DFT results

According to rigid-ion Morse (force field), the (100) surface of GeTiO4 in Cmmm (6.4 Å film) has a surface energy of 1.71 J/m².
At the PBE level, tetragonal Fe-Rh-Co compound Fe2RhCo(110) surface in No. 123 (slab thickness = 8.2 Å) (remark: doubtful: it includes the strain energy of another functional's geometry) shows a surface energy of 2.07 J/m².
According to MACE-MPA-0 (machine-learned potential), the (0001) surface of akimotoite (MgSiO3) in No. 148 (slab thickness = 9.2 Å) has a surface energy of 1.01 J/m².
According to PBE, bcc K(111) surface (slab thickness = 9.0 Å) (remark: doubtful: it includes the strain energy of another functional's geometry) has a surface energy of 0.13 J/m². In the lab, K (bcc, Im-3m) shows a mean surface energy of 0.149 J/m².
According to PBEsol, orthorhombic Zr-Ga-Bi compound Zr2GaBi(010) surface in No. 38 (slab thickness = 7.8 Å) has a surface energy of 1.61 J/m².
At the PET-OMAD-S (machine-learned potential) level, the (11-20) surface of TiNbC2 in R-3m (4.6 Å film) shows a surface energy of 3.78 J/m².
At the PET-MAD-S 1.6 (machine-learned potential) level, chalcopyrite MgSiN2(110) surface in No. 122 (slab thickness = 8.1 Å) shows a surface energy of 2.20 J/m².
At the MACE-MPA-0 (machine-learned potential) level, orthorhombic AlIn2PSb2(010) surface in No. 44 (slab thickness = 4.4 Å) shows a surface energy of 0.40 J/m².
According to PBEsol, the (100) surface of TiO2(B) in No. 12 (slab thickness = 5.8 Å) (remark: doubtful: a label or description may not fit the structure that was computed) has a surface energy of 1.55 J/m². Measurements on TiO2 (rutile, P42/mnm) find a mean surface energy of 2.2 J/m² (surface enthalpy).
According to PBE, the (110) surface of Ru2FePb in Fm-3m (4.4 Å film) (remark: doubtful: it includes the strain energy of another functional's geometry) has a surface energy of 1.01 J/m².
According to LDA, the (11-20) surface of rhombohedral yttrium scandium aluminum oxide (Y2ScAlO6) in No. 148 (slab thickness = 8.2 Å) (remark: doubtful: it includes the strain energy of another functional's geometry) has a surface energy of 1.51 J/m².
At the PET-MAD-S 1.6 (machine-learned potential) level, the (110) surface of NiCuAl2 in P4/mmm (10.4 Å film) shows a surface energy of 1.36 J/m².
At the EAM (force field) level, monoclinic Ni-Fe compound NiFe(001) surface in No. 10 (slab thickness = 6.2 Å) shows a surface energy of 1.33 J/m².
At the PBE level, orthorhombic ZrSi3O8(100) surface in No. 65 (slab thickness = 9.1 Å) (remark: doubtful: it includes the strain energy of another functional's geometry) shows a surface energy of 0.94 J/m².
At the rev-vdW-DF2 level, rock salt ZrN(001) surface in No. 225 (slab thickness = 6.8 Å) shows a surface energy of 1.75 J/m².
According to LDA, monoclinic Ni-Sn compound Ni3Sn4(110) surface in No. 12 (slab thickness = 3.9 Å) (remark: doubtful: it includes the strain energy of another functional's geometry) has a surface energy of 1.34 J/m².
According to MS2, the (100) surface of Ag2NiSn in P4/nmm (8.4 Å film) (remark: doubtful: it includes the strain energy of another functional's geometry) has a surface energy of 1.18 J/m².
According to PBE, trigonal Cd2PI(11-20) surface in No. 156 (slab thickness = 6.5 Å) (remark: doubtful: it includes the strain energy of another functional's geometry) has a surface energy of 0.28 J/m².
At the PBEsol level, the (010) surface of WMoO4 in Cmmm (7.0 Å film) shows a surface energy of 1.36 J/m².
At the PET-OMat-S (machine-learned potential) level, the (11-20) surface of rhombohedral titanium tantalum silicide (TiTaSi2) in No. 166 (slab thickness = 3.6 Å) shows a surface energy of 1.74 J/m².
According to rev-vdW-DF2, trigonal Ag-In compound Ag3In(10-10) surface in No. 164 (slab thickness = 10.4 Å) (remark: doubtful: it includes the strain energy of another functional's geometry) has a surface energy of 0.62 J/m².
At the PBE+D3 level, the (010) surface of MgZn3O4 in Cm (4.9 Å film) (remark: doubtful: it includes the strain energy of another functional's geometry) shows a surface energy of 1.39 J/m².
At the PBEsol level, the (100) surface of rutile SnO2 in P42/mnm (7.2 Å film) shows a surface energy of 1.30 J/m².
According to PBE, the (10-10) surface of wurtzite CdS in P63mc (10.9 Å film) has a surface energy of 0.32 J/m².